DFT results

crystal & space group & theory & ⟨ħω_LO⟩ [meV] & zero-frequency permittivity ε(0) used in polaron modelling \\
\hline
orthorhombic SnSe & Pnma & r2SCAN+rVV10 & 22 & 30.5 \\